Calculated properties

Hf₂Ti₂Al₃ in P6/mmm, uniaxial strain ∥ [11̄00]: -1.5%; SCAN+rVV10; average volume per atom: 17.1 Å^3/atom
BaPtN in P42/mmc; PET-OMAD-S (machine-learned potential); average volume per atom: 20.6 Å^3/atom